When orthorhombic manganese cobalt germanide MnCo₃Ge₂ (Pmma) (double counting: fixed, bands: r2scan, kelvin: 600, wavelength: 5000) is calculated with r2SCAN+DMFT at 600 K with a fixed double counting, paramagnetic, from the conductivity under 0.5 eV, the DMFT plasma frequency from the optical conductivity below 0.5 eV is 4.00 eV.
We ran HSE on Ag2SiS3 (P21/c) and found that its computed smallest direct band-gap energy Eg,dir is 2.71 eV.
When the (10-10) surface plane of hexagonal Ba-Pd-Ga compound BaPd₄Ga₆ (P-6m2) is calculated with r²SCAN, the surface energy is 0.89 J m-2.
When the (113) surface of In4SnSe8 (P-4) is calculated with r2SCAN+rVV10, the surface energy is 0.52 J m-2.
When the (100) surface of Li6Au (Cmcm) is calculated with r²SCAN, the surface energy is 0.51 J m-2.
We ran r²SCAN on monoclinic samarium manganese rhodium oxide Sm₂MnRhO₆ (P2₁/c) (remark: 4f moments left out) and found that its total magnetic moment per atom is 0.00 μB per atom.
We ran Boltzmann equation in r2SCAN, with I's mass set to 79.9 on antiperovskite Na₃OI (temperature: 300, mass of: I, mass: 79.9) and found that its wave-like tunneling fraction of the lattice thermal conductivity at room temperature from the Boltzmann transport equation in r2SCAN with the mass of one element altered is 7.31 %, its relative weight of four-phonon processes in the scattering of heat-conducting phonons at room temperature after changing the mass of one atomic species (r2SCAN Boltzmann transport) is 19.6 %, its mean free path above which phonons carry half of the heat at room temperature (Boltzmann transport equation, r²SCAN, altered mass for one element) is 7.4 nm, its a-axis lattice thermal conductivity κ_lat at room temperature with mass substitution on one element (r2SCAN, phonon BTE) is 2.76 W m-1 K-1, its κl,b (300 K, BTE, r2SCAN, mass substitution on one element) is 2.76 W m-1 K-1 and its c-axis lattice thermal conductivity at room temperature from the Boltzmann transport equation in r2SCAN with the atomic mass of one element altered is 2.76 W m-1 K-1.
We ran r2SCAN+rVV10 on the (11-1) surface plane of monoclinic VSbO₅ (C2/c) (remark: may be polar) and found that its surface energy is 1.08 J m-2.
We ran r2SCAN+U on tetragonal calcium magnesium manganese oxide CaMg₆MnO₈ (P4/mmm) and found that its density ρ is 3.74 g/cm3 and its decomposition energy ΔEd (compound minus competing phases) is 94 meV per atom.
We ran r2SCAN+rVV10 on the (110) surface plane of monoclinic Bi₂OF₄ (C2/c) and found that its IP is 7.26 eV.
When Sc2RhGa (Fm-3m) (spin-orbit: if heavy) is calculated with r²SCAN, the ρ(300 K) for 8 nm × 8 nm wire (r2SCAN, SOC-corrected where applicable) is 31.1 μΩ·cm.
When epsilon-InSe is calculated with AMSET without the carriers' screening of phonons (r2SCAN's bands fitted to HSE06's, with spin-orbit coupling), the AMSET hole drift mobility at T = 600 K is 37 cm² V⁻¹ s⁻¹, the p-type PF_max (AMSET, 600 K) is 7.3 μW/(cm K²), the Seebeck coefficient calculated with AMSET at 600 K and a hole concentration of 10¹⁹ cm⁻³ is 319 μV/K, the maximum p-type thermoelectric figure of merit at 600 K (assumed κL) is 0.36, the second-best-axis μp at 600 K computed with AMSET is 10 cm² V⁻¹ s⁻¹ and the hole POP scattering rate at 600 K (undoped crystal) is 115.0 per ps.